Simulation summary

Task: estimate the DLPNO-CCSD(T)/CBS//B3LYP-D4 plus ωB97M-V/SMD solvation result for the aqueous cleavage of the Si-Si bond of SiH(OH)2-SiH3 (a cluster model of silicon) by F⁻ (3 further explicit waters, etchant at 1 mol/L, associative path) (remark: this method missed its lab check).
Answer: ΔG of the reactant complex vs. separated reactants (25 °C) 18.7 kJ/mol, free energy of the Si–F bond-forming transition state TS1 relative to the isolated reactants at 25 °C 42.0 kJ/mol, free energy ΔG of the reaction intermediate referenced to infinitely separated reactants (adduct, 25 °C) 32.4 kJ/mol, TS2 free energy referenced to the infinitely separated reactants (Si–Si bond rupture and H transfer, 25 °C) 44.9 kJ/mol and ΔGPC relative to isolated reactants (T = 25 °C) -87.1 kJ/mol

Task: estimate the ωB97M-V/C-PCM//B3LYP-D4 result for the aqueous cleavage of the In-O bond of In(OH)2(H2O)-OZn(OH)(H2O)2 (a cluster model of an oxide of In, Ga, Zn or Sn, such as IGZO or ITO) by acid hydrolysis with H3O⁺ (3 further explicit waters, etchant at 1 mol/L, hydrolysis) (remark: this method missed its lab check; includes the metal's uptake of water; the metal may hold too few waters; forms with a further bridge, which can be much lower, were left out).
Answer: ΔG of the reactant complex vs. separated reactants (25 °C) -61.7 kJ/mol, relative Gibbs free energy of the In–O cleavage TS at 25 °C (separated reactants = 0) -7.0 kJ/mol and ΔGPC relative to isolated reactants (T = 25 °C) -23.4 kJ/mol

Task: estimate the LC-ωPBE-D3(BJ)/SMD//B3LYP-D4 result for the aqueous cleavage of the Si-O bond of Si(OH)2F-OSiH3 (a cluster model of SiO2) by H3PO4 with H3O⁺ (3 further explicit waters, etchant at 1 mol/L, its parts already together, associative path) (remark: this method missed its lab check).
Answer: ΔG of the reactant complex vs. separated reactants (25 °C) 22.3 kJ/mol, free energy of the Si–O bond-forming transition state TS1 relative to the isolated reactants at 25 °C 40.2 kJ/mol, Gibbs energy change from the separated reactants to the first intermediate (adduct) at 25 °C 20.1 kJ/mol, G(INT2, adduct) − G(separated reactants) at 25 °C 59.7 kJ/mol and ΔGPC relative to isolated reactants (T = 25 °C) 28.0 kJ/mol

Task: estimate the ωB97M-V/SMD//B3LYP-D4 result for the cleavage of the Sn–O bond of the tin silicate cluster model Sn(OH)₃-OSi(OH)₃ by OH⁻ in water (3 further explicit waters, etchant at 1 mol/L, hydrolysis) (remark: this method missed its lab check; includes the metal's uptake of water; the metal may hold too few waters; forms with a further bridge, which can be much lower, were left out).
Answer: ΔG of the reactant complex vs. separated reactants (25 °C) -103.1 kJ/mol and ΔGPC relative to isolated reactants (T = 25 °C) -81.7 kJ/mol

Task: estimate the ωB97M-V/SMD//B3LYP-D4 result for the aqueous cleavage of the Ge-O bond of Ge(OH)3-OSi(OH)3 (a cluster model of SiGe's oxide) by H2O2 (keeping its O-O bond) (3 further explicit waters, etchant at 1 mol/L, associative path) (remark: this method missed its lab check).
Answer: ΔG of the reactant complex vs. separated reactants (25 °C) 11.6 kJ/mol, G_rel of the Ge–O bond-forming, H-transfer transition state TS1 (25 °C, zero at separated reactants) 50.3 kJ/mol, Gibbs energy change from the separated reactants to the first intermediate (adduct) at 25 °C 48.5 kJ/mol, relative Gibbs energy of TS2 (hydrogen transfer, 25 °C, separated reactants as zero) 49.4 kJ/mol, G(INT2, adduct) − G(separated reactants) at 25 °C 45.4 kJ/mol and Gibbs free energy change from the isolated reactants to transition state 3 (germanium–oxygen bond scission) at 25 °C 50.9 kJ/mol

Q: What does DLPNO-CCSD(T)/CBS//B3LYP-D4 plus ωB97M-V/SMD solvation give for the neutral hydrolysis of the Si-O bond in the silicon oxynitride cluster model Si(NH₂)₂(OH)-OSiH₃ in water (3 further explicit waters, in pure water, associative path) (remark: this method missed its lab check)?
A: The ΔG of the reactant complex vs. separated reactants (25 °C) is 16.1 kJ/mol, the relative Gibbs free energy of TS1 (Si-O bond forming and 2 H transfers, 25 °C, separated reactants set to zero) is 70.8 kJ/mol, the Gibbs energy change from the separated reactants to the first intermediate (adduct) at 25 °C is -8.6 kJ/mol, the relative Gibbs energy of TS2 (hydrogen transfer, 25 °C, separated reactants as zero) is 18.2 kJ/mol, the G(INT2, adduct) − G(separated reactants) at 25 °C is 12.4 kJ/mol and the ΔG‡ of TS3 for Si–O formation with H transfer at 25 °C, measured from the separated reactants is 60.3 kJ/mol.

Task: estimate the ωB97M-V/C-PCM//B3LYP-D4 result for silicon nitride Si-N hydrolysis (aqueous, H₂PO₄⁻-assisted, cluster model Si(NHSiH₃)₂F-NHSiH₃) (3 further explicit waters, etchant at 1 mol/L, associative path) (remark: this method missed its lab check).
Answer: ΔG of the reactant complex vs. separated reactants (25 °C) 28.4 kJ/mol, free energy of the Si–O bond-forming transition state TS1 relative to the isolated reactants at 25 °C 52.8 kJ/mol, Gibbs energy change from the separated reactants to the first intermediate (adduct) at 25 °C 44.8 kJ/mol, relative Gibbs energy of TS2 (hydrogen transfer, 25 °C, separated reactants as zero) 47.3 kJ/mol, G(INT2, adduct) − G(separated reactants) at 25 °C 41.1 kJ/mol and ΔG‡ for H transfer via TS3 measured from the separated reactants at 25 °C 50.4 kJ/mol

Task: estimate the LC-ωPBE-D3(BJ)/SMD//B3LYP-D4 result for Si–O bond cleavage in SiH₂(OSiH₃)–OSiH₃ (HSQ cluster model) by OH⁻ in aqueous solution (3 further explicit waters, etchant at 1 mol/L, associative path) (remark: this method missed its lab check).
Answer: ΔG of the reactant complex vs. separated reactants (25 °C) 40.7 kJ/mol, G_rel of the Si–O bond-forming, H-transfer transition state TS1 (25 °C, zero at separated reactants) 43.7 kJ/mol, free energy ΔG of the reaction intermediate referenced to infinitely separated reactants (adduct, 25 °C) 6.5 kJ/mol, Gibbs energy at 25 °C of the second transition state, where the silicon–oxygen bond breaks, referenced to infinitely separated reactants 24.5 kJ/mol and ΔGPC relative to isolated reactants (T = 25 °C) -4.7 kJ/mol

Task: estimate the LC-ωPBE-D3(BJ)/SMD//B3LYP-D4 result for the aqueous cleavage of the Si-O bond of Si(CH2Cl)(OH)2-OSiH3 (a cluster model of a low-k film or a silane's monolayer) by H3PO4 (3 further explicit waters, etchant at 1 mol/L, associative path) (remark: this method missed its lab check).
Answer: ΔG of the reactant complex vs. separated reactants (25 °C) 20.6 kJ/mol, free energy of the Si–O bond-forming transition state TS1 relative to the isolated reactants at 25 °C 58.5 kJ/mol, free energy ΔG of the reaction intermediate referenced to infinitely separated reactants (adduct, 25 °C) 51.9 kJ/mol, free energy of the second transition state (Si–O bond breaking and hydrogen transfer) with respect to the isolated reactants at 25 °C 76.4 kJ/mol and ΔGPC relative to isolated reactants (T = 25 °C) 26.1 kJ/mol

Q: What does ωB97M-V/SMD//B3LYP-D4 give for OH⁻ attack on a Si(OSiH₃)₂F-OSiH₃ cluster representing SiO₂ with Si–O bond rupture in aqueous medium (3 further explicit waters, etchant at 1 mol/L, associative path) (remark: this method missed its lab check)?
A: The ΔG of the reactant complex vs. separated reactants (25 °C) is 31.2 kJ/mol, the free energy ΔG of the reaction intermediate referenced to infinitely separated reactants (adduct, 25 °C) is -29.6 kJ/mol, the Gibbs energy at 25 °C of the second transition state, where the silicon–oxygen bond breaks, referenced to infinitely separated reactants is 20.7 kJ/mol and the ΔGPC relative to isolated reactants (T = 25 °C) is -19.6 kJ/mol.

Q: What does DLPNO-CCSD(T)/CBS//B3LYP-D4 plus ωB97M-V/SMD solvation give for the cleavage of the Si–O bond by HF in water for the Si(OSiH₃)(OH)₂-OSiH₃ cluster model of SiO₂ (3 further explicit waters, etchant at 1 mol/L, associative path) (remark: this method missed its lab check)?
A: The ΔG of the reactant complex vs. separated reactants (25 °C) is 26.2 kJ/mol, the relative Gibbs free energy of TS1 (Si-F bond forming and 2 H transfers, 25 °C, separated reactants set to zero) is 67.6 kJ/mol, the Gibbs energy change from the separated reactants to the first intermediate (adduct) at 25 °C is 51.8 kJ/mol, the G(INT2, adduct) − G(separated reactants) at 25 °C is 47.7 kJ/mol, the Gibbs free energy change from the isolated reactants to transition state 3 (silicon–oxygen bond scission) at 25 °C is 48.3 kJ/mol and the ΔGPC relative to isolated reactants (T = 25 °C) is 13.8 kJ/mol.

Task: estimate the ωB97M-V/C-PCM//B3LYP-D4 result for the aqueous reaction Si(NH₂)₂F-NHSiH₃ + F⁻ (Si–N cleavage, SiN_x cluster model) (4 further explicit waters, etchant at 1 mol/L, associative path) (remark: this method missed its lab check).
Answer: ΔG of the reactant complex vs. separated reactants (25 °C) 27.4 kJ/mol, G_rel of the Si–O bond-forming, H-transfer transition state TS1 (25 °C, zero at separated reactants) 67.6 kJ/mol, Gibbs energy change from the separated reactants to the first intermediate (adduct) at 25 °C 46.0 kJ/mol, free energy of the second transition state (2 hydrogen transfers) with respect to the isolated reactants at 25 °C 54.2 kJ/mol, G(INT2, adduct) − G(separated reactants) at 25 °C -18.0 kJ/mol and Gibbs free energy of TS3 (Si-F bond formation) relative to the separated reactants at 25 °C 49.8 kJ/mol

Task: estimate the ωB97M-V/C-PCM//B3LYP-D4 result for the aqueous cleavage of the Si-N bond of Si(CH3)3-NHSiH3 (a cluster model of SiCN) by HF2⁻ (3 further explicit waters, etchant at 1 mol/L, associative path) (remark: this method missed its lab check).
Answer: ΔG of the reactant complex vs. separated reactants (25 °C) 33.7 kJ/mol, free energy of the Si–F bond-forming transition state TS1 relative to the isolated reactants at 25 °C 94.0 kJ/mol, free energy ΔG of the reaction intermediate referenced to infinitely separated reactants (adduct, 25 °C) 56.9 kJ/mol and ΔGPC relative to isolated reactants (T = 25 °C) 9.8 kJ/mol

Q: What does ωB97M-V/SMD//B3LYP-D4 give for HF₂⁻ attack on Ge(OH)₃-H in water leading to Ge–H cleavage (3 further explicit waters, etchant at 1 mol/L, associative path) (remark: this method missed its lab check)?
A: The ΔG of the reactant complex vs. separated reactants (25 °C) is 12.7 kJ/mol, the free energy of the Ge–F bond-forming transition state TS1 relative to the isolated reactants at 25 °C is 33.2 kJ/mol, the free energy ΔG of the reaction intermediate referenced to infinitely separated reactants (adduct, 25 °C) is 27.5 kJ/mol, the Gibbs free energy of TS2 (Ge–H bond cleavage with H transfer) relative to the separated reactants at 25 °C is 112.4 kJ/mol and the ΔGPC relative to isolated reactants (T = 25 °C) is -33.2 kJ/mol.

Q: What does ωB97M-V/C-PCM//B3LYP-D4 give for the attack of HF₂⁻ on Si(OH)₃-CH₂SiH₃ (a cluster representing SiC or SiCO) with Si–C cleavage in water (6 further explicit waters, etchant at 1 mol/L, associative path) (remark: this method missed its lab check)?
A: The ΔG of the reactant complex vs. separated reactants (25 °C) is 16.9 kJ/mol, the free energy of the Si–F bond-forming transition state TS1 relative to the isolated reactants at 25 °C is 74.8 kJ/mol, the free energy ΔG of the reaction intermediate referenced to infinitely separated reactants (adduct, 25 °C) is 55.5 kJ/mol, the Gibbs free energy of TS2 (Si–C bond cleavage with 3 H transfers) relative to the separated reactants at 25 °C is 146.5 kJ/mol and the ΔGPC relative to isolated reactants (T = 25 °C) is -82.9 kJ/mol.

Q: What does r2SCAN-D4/SMD//B3LYP-D4 give for Si(OSiH₃)(OH)₂–CH₃ + F⁻(aq) (Si–C cleavage, low-k OSG cluster model) (3 further explicit waters, etchant at 1 mol/L, associative path) (remark: this method missed its lab check)?
A: The ΔG of the reactant complex vs. separated reactants (25 °C) is 10.0 kJ/mol, the free energy of the Si–F bond-forming transition state TS1 relative to the isolated reactants at 25 °C is 54.1 kJ/mol, the free energy ΔG of the reaction intermediate referenced to infinitely separated reactants (adduct, 25 °C) is 39.0 kJ/mol, the ΔG‡(TS2) with respect to the separated reactants for Si–C scission with H transfer at 25 °C is 151.3 kJ/mol and the ΔGPC relative to isolated reactants (T = 25 °C) is -73.8 kJ/mol.

Task: estimate the LC-ωPBE-D3(BJ)/SMD//B3LYP-D4 result for the aqueous cleavage of the Si-N bond of Si(NH2)2F-NHSiH3 (a cluster model of silicon nitride) by HF (1 further explicit water, etchant at 1 mol/L, associative path) (remark: this method missed its lab check).
Answer: ΔG of the reactant complex vs. separated reactants (25 °C) 17.1 kJ/mol, free energy of the Si–F bond-forming transition state TS1 relative to the isolated reactants at 25 °C 30.7 kJ/mol, Gibbs energy change from the separated reactants to the first intermediate (adduct) at 25 °C -54.5 kJ/mol, free energy of the second transition state (2 hydrogen transfers) with respect to the isolated reactants at 25 °C 24.8 kJ/mol, G(INT2, adduct) − G(separated reactants) at 25 °C -18.1 kJ/mol and Gibbs free energy change from the isolated reactants to transition state 3 (silicon–nitrogen bond scission) at 25 °C -12.5 kJ/mol

Task: estimate the ωB97M-V/SMD//B3LYP-D4 result for the aqueous cleavage of the Si-N bond of Si(CH3)3-NHSiH3 (a cluster model of SiCN) by water (3 further explicit waters, in pure water, direct path with no adduct) (remark: this method missed its lab check).
Answer: ΔG of the reactant complex vs. separated reactants (25 °C) 19.5 kJ/mol, ΔG(separated reactants → TS, 25 °C) for concerted Si–O formation, Si–N cleavage and H transfer 120.8 kJ/mol and ΔGPC relative to isolated reactants (T = 25 °C) -12.0 kJ/mol

Task: estimate the ωB97M-V/C-PCM//B3LYP-D4 result for the aqueous cleavage of the Ge-Si bond of GeH3-SiH3 (a cluster model of SiGe) by water (3 further explicit waters, in pure water, direct path with no adduct) (remark: this method missed its lab check).
Answer: ΔG of the reactant complex vs. separated reactants (25 °C) 31.7 kJ/mol, TS1 Gibbs energy minus the sum of the isolated reactant Gibbs energies (Ge-O formation, Ge-Si scission, T = 25 °C) 210.5 kJ/mol, free energy at 25 °C of the bond-cleaved intermediate with a new group on the centre, relative to the isolated reactants 195.1 kJ/mol and ΔGPC relative to isolated reactants (T = 25 °C) 20.9 kJ/mol

Task: estimate the r2SCAN-D4/SMD//B3LYP-D4 result for the aqueous cleavage of the As-O bond of As(OH)2-OAs(OH)2 (a cluster model of the native oxide of a III-V compound of As) by F⁻ (3 further explicit waters, etchant at 1 mol/L, associative path) (remark: this method missed its lab check).
Answer: ΔG of the reactant complex vs. separated reactants (25 °C) 3.2 kJ/mol, free energy ΔG of the reaction intermediate referenced to infinitely separated reactants (adduct, 25 °C) 45.6 kJ/mol, Gibbs energy at 25 °C of the second transition state, where the arsenic–oxygen bond breaks, referenced to infinitely separated reactants 51.4 kJ/mol and ΔGPC relative to isolated reactants (T = 25 °C) 21.8 kJ/mol

Task: estimate the ωB97M-V/C-PCM//B3LYP-D4 result for the aqueous cleavage of the Si-O bond of Si(OH)3-OAs(OH)2 (a cluster model of arsenic-doped oxide) by water (3 further explicit waters, in pure water, associative path) (remark: this method missed its lab check).
Answer: ΔG of the reactant complex vs. separated reactants (25 °C) 0.6 kJ/mol, free energy of the Si–O bond-forming transition state TS1 relative to the isolated reactants at 25 °C 50.4 kJ/mol, Gibbs energy change from the separated reactants to the first intermediate (adduct) at 25 °C 46.8 kJ/mol, G(INT2, adduct) − G(separated reactants) at 25 °C 76.4 kJ/mol, Gibbs free energy of TS3 (Si-O bond cleavage and H transfer) relative to the separated reactants at 25 °C 85.9 kJ/mol and ΔGPC relative to isolated reactants (T = 25 °C) 15.0 kJ/mol

Task: estimate the LC-ωPBE-D3(BJ)/SMD//B3LYP-D4 result for the aqueous cleavage of the Si-O bond of Si(C2H5)(OH)2-OSiH3 (a cluster model of a low-k film or a silane's monolayer) by H3PO4 (3 further explicit waters, etchant at 1 mol/L, associative path) (remark: this method missed its lab check).
Answer: ΔG of the reactant complex vs. separated reactants (25 °C) 18.8 kJ/mol, G_rel of the Si–O bond-forming, H-transfer transition state TS1 (25 °C, zero at separated reactants) 75.1 kJ/mol, free energy ΔG of the reaction intermediate referenced to infinitely separated reactants (adduct, 25 °C) 55.8 kJ/mol, ΔG‡ of TS2 (Si–O scission with 3 H transfers, 25 °C) measured from the separated reactants 76.8 kJ/mol and ΔGPC relative to isolated reactants (T = 25 °C) 33.9 kJ/mol

Q: What does LC-ωPBE-D3(BJ)/SMD//B3LYP-D4 give for the wet-etch step in which H₃PO₄(aq) cleaves the Ga-O bond of Ga(OH)₂(H₂O)-OZn(OH)(H₂O)₂ (a cluster standing in for IGZO, ITO or another oxide of In, Ga, Zn or Sn) (3 further explicit waters, etchant at 1 mol/L, a path on which the metal first binds the new group) (remark: this method missed its lab check; includes the metal's uptake of water; the metal may hold too few waters; forms with a further bridge, which can be much lower, were left out)?
A: The ΔG of the reactant complex vs. separated reactants (25 °C) is -34.9 kJ/mol, the free energy of the Ga–O bond-forming transition state TS1 relative to the isolated reactants at 25 °C is -9.8 kJ/mol, the relative free energy of the pre-cleavage intermediate carrying a new non-aqua ligand on the metal (25 °C, sum of isolated reactants set to zero) is -53.7 kJ/mol, the Gibbs energy at 25 °C of the second transition state, where the gallium–oxygen bond breaks, referenced to infinitely separated reactants is -4.7 kJ/mol and the ΔGPC relative to isolated reactants (T = 25 °C) is -51.4 kJ/mol.

Q: What does r2SCAN-D4/SMD//B3LYP-D4 give for the aqueous cleavage of the Si-O bond of Si(CH3)3-OSi(OH)3 (a cluster model of a silylated oxide or low-k film) by HF with HCl (3 further explicit waters, etchant at 1 mol/L, its parts already together, direct path with no adduct) (remark: this method missed its lab check)?
A: The ΔG of the reactant complex vs. separated reactants (25 °C) is 9.1 kJ/mol, the relative Gibbs energy of the TS at 25 °C (Si-F formation, Si-O cleavage and 2 H transfers, separated reactants = 0) is 94.9 kJ/mol and the ΔGPC relative to isolated reactants (T = 25 °C) is 7.5 kJ/mol.

Task: estimate the LC-ωPBE-D3(BJ)/SMD//B3LYP-D4 result for the aqueous Si(OH)₂F-OSiH₃ + H₂O₂ reaction (Si–O cleaved, etchant O–O bond preserved, SiO₂ cluster model) (3 further explicit waters, etchant at 1 mol/L, associative path) (remark: this method missed its lab check).
Answer: ΔG of the reactant complex vs. separated reactants (25 °C) 17.6 kJ/mol, Gibbs energy change from the separated reactants to the first intermediate (adduct) at 25 °C 59.1 kJ/mol, relative Gibbs energy of TS2 (hydrogen transfer, 25 °C, separated reactants as zero) 78.2 kJ/mol, G(INT2, adduct) − G(separated reactants) at 25 °C 75.1 kJ/mol, Gibbs free energy change from the isolated reactants to transition state 3 (silicon–oxygen bond scission) at 25 °C 83.5 kJ/mol and ΔGPC relative to isolated reactants (T = 25 °C) 51.9 kJ/mol

Q: What does LC-ωPBE-D3(BJ)/SMD//B3LYP-D4 give for aqueous Si-O bond breaking by two HF etchant molecules in the Si(OSiH₃)₂(CH₃)-OSiH₃ cluster model of low-k carbon-doped oxide (3 further explicit waters, etchant at 1 mol/L, its parts already together, direct path with no adduct) (remark: this method missed its lab check)?
A: The ΔG of the reactant complex vs. separated reactants (25 °C) is 34.7 kJ/mol, the relative Gibbs energy of the TS at 25 °C (Si-F formation, Si-O cleavage and 5 H transfers, separated reactants = 0) is 77.8 kJ/mol and the ΔGPC relative to isolated reactants (T = 25 °C) is 34.8 kJ/mol.

Task: estimate the ωB97M-V/C-PCM//B3LYP-D4 result for the aqueous cleavage of the Si-O bond of Si(CH2Cl)(OH)2-OSiH3 (a cluster model of a low-k film or a silane's monolayer) by HF (3 further explicit waters, etchant at 1 mol/L, associative path) (remark: this method missed its lab check).
Answer: ΔG of the reactant complex vs. separated reactants (25 °C) 24.0 kJ/mol, relative Gibbs free energy of TS1 (Si-F bond forming and 2 H transfers, 25 °C, separated reactants set to zero) 66.6 kJ/mol, Gibbs energy change from the separated reactants to the first intermediate (adduct) at 25 °C 58.0 kJ/mol, G(INT2, adduct) − G(separated reactants) at 25 °C 43.0 kJ/mol and ΔGPC relative to isolated reactants (T = 25 °C) 12.9 kJ/mol

Q: What does DLPNO-CCSD(T)/CBS//B3LYP-D4 plus ωB97M-V/SMD solvation give for acid-assisted Si–Br hydrolysis of SiH₃-Br in water (acid: H₃O⁺) (3 further explicit waters, etchant at 1 mol/L, associative path) (remark: this method missed its lab check; probably too high, as the hydronium must stay beside the bond)?
A: The ΔG of the reactant complex vs. separated reactants (25 °C) is 35.0 kJ/mol, the free energy ΔG of the reaction intermediate referenced to infinitely separated reactants (adduct, 25 °C) is 52.9 kJ/mol, the free energy of the second transition state (Si–Br bond breaking and hydrogen transfer) with respect to the isolated reactants at 25 °C is 62.9 kJ/mol and the ΔGPC relative to isolated reactants (T = 25 °C) is 42.0 kJ/mol.

Q: What does PBE0-D3(BJ)/SMD//B3LYP-D4 give for the aqueous cleavage of the Ge-H bond of Ge(SiH3)(OH)2-H (a cluster model of SiGe) by OH⁻ (3 further explicit waters, etchant at 1 mol/L, associative path) (remark: this method missed its lab check)?
A: The ΔG of the reactant complex vs. separated reactants (25 °C) is 10.8 kJ/mol, the G_rel of the Ge–O bond-forming, H-transfer transition state TS1 (25 °C, zero at separated reactants) is 28.0 kJ/mol, the Gibbs energy change from the separated reactants to the first intermediate (adduct) at 25 °C is 26.4 kJ/mol, the Gibbs energy at 25 °C of the second transition state, where the germanium–hydrogen bond breaks, referenced to infinitely separated reactants is 83.7 kJ/mol, the Gibbs free energy of the second intermediate (bond cleaved, new group on the central atom) relative to the separated reactants at 25 °C is 75.8 kJ/mol and the ΔG‡ for H transfer via TS3 measured from the separated reactants at 25 °C is 79.1 kJ/mol.

Q: What does r2SCAN-D4/SMD//B3LYP-D4 give for the cleavage of the Ga–Sb bond by H₃PO₄ in water for the Ga(OH)₂(H₂O)-SbH₂ cluster model of GaSb (3 further explicit waters, etchant at 1 mol/L, a path on which the metal first binds the new group) (remark: this method missed its lab check; includes the metal's uptake of water; the metal may hold too few waters)?
A: The ΔG of the reactant complex vs. separated reactants (25 °C) is -32.2 kJ/mol, the free energy of the Ga–O bond-forming transition state TS1 relative to the isolated reactants at 25 °C is 2.3 kJ/mol, the relative Gibbs energy of intermediate 1 (bond intact, new group other than H2O on the metal center, 25 °C, separated reactants = 0) is -36.5 kJ/mol, the free energy of the second transition state (2 hydrogen transfers) with respect to the isolated reactants at 25 °C is 42.2 kJ/mol, the ΔG(separated reactants → Int2) at 25 °C, with the bond still intact and a new ligand other than water on the metal is 17.6 kJ/mol and the Gibbs free energy change from the isolated reactants to transition state 3 (gallium–antimony bond scission) at 25 °C is 31.2 kJ/mol.

Q: What does ωB97M-V/C-PCM//B3LYP-D4 give for the aqueous oxidation of the Si-Si bond of Si(SiH3)2(OH)-SiH3 (a cluster model of silicon) by H2O2 (no further explicit waters, etchant at 1 mol/L, one-step oxidation) (remark: this method missed its lab check)?
A: The ΔG of the reactant complex vs. separated reactants (25 °C) is 23.0 kJ/mol and the ΔGPC relative to isolated reactants (T = 25 °C) is -513.0 kJ/mol.

Task: estimate the ωB97M-V/C-PCM//B3LYP-D4 result for the aqueous cleavage of the Si-O bond of Si(C2H5)(OH)2-OSiH3 (a cluster model of a low-k film or a silane's monolayer) by OH⁻ (3 further explicit waters, etchant at 1 mol/L, associative path) (remark: this method missed its lab check).
Answer: ΔG of the reactant complex vs. separated reactants (25 °C) -14.6 kJ/mol, free energy of the Si–O bond-forming transition state TS1 relative to the isolated reactants at 25 °C 45.7 kJ/mol, free energy ΔG of the reaction intermediate referenced to infinitely separated reactants (adduct, 25 °C) 30.9 kJ/mol, Gibbs energy at 25 °C of the second transition state, where the silicon–oxygen bond breaks, referenced to infinitely separated reactants 37.6 kJ/mol and ΔGPC relative to isolated reactants (T = 25 °C) -15.2 kJ/mol